Calculated properties

When Al(CH3)2 on Al/Ir-terminated IrAl(110) with 7.8 preadsorbed CH3 per nm² (slab area 1.02 × 10⁻¹⁴ cm² per cell) is calculated with r2SCAN+rVV10//rev-vdW-DF2 (remark: the same calculation in rev-vdW-DF2 missed its lab check on clean surfaces; an adsorbed state may be short-lived), the formation energy (against Al(s), CH4(g) and H2(g)) is 0.90 eV and the change in adsorption energy from the clean surface (positive if weaker) is 1.54 eV.
When the etch step (*O)HfF3 + H2O(g) → *OH + HfF3(OH)(g) (H2O breaking the last Hf-O back bond; once the site has reacted with 2 HF; Hf in place of the reacting Si atom; the site also has a dative bond to *OH) on hydroxylated (101) face of α-cristobalite (SiO2) bearing 4.9 Q³ silanols per nm² (simulation box with 1.63 nm² in-plane area) is calculated with r2SCAN+rVV10 (remark: the reference surface relaxed to a lower form; the saddle covers only part of the step), the zero-point correction to the activation barrier (from the adsorbed state) is -0.02 eV and the zero-point correction to the transition-state energy (relative to the separated reactants) is 0.10 eV.
We ran HSE06 on In on Ge's site next to a vacancy of Ge in diamond-cubic Ge (Fd-3m) (at the measured lattice, charge -2, spin 1/2, about C2h symmetry, nucleus: Ge with 4 Ge at 2.44 to 2.45 Å, 4.13 Å from the atom with the most spin, mean of 4 alike, the lower in isotropic coupling's size of 2 such) (remark: probably depends on the cell's size; sensitive to the k-mesh; the isotropic part lacks core polarization) and found that its isotropic ⁷³Ge hyperfine coupling a is -2.92 MHz and its axial ⁷³Ge hyperfine coupling b (A∥ = a + 2b) is -1.33 MHz.
When Be on B's site in NbB2 (P6/mmm) is calculated with RPBE on r2SCAN geometries (remark: not checked against measurements), the solution energy (against bulk Be and bulk B) is 0.00 eV.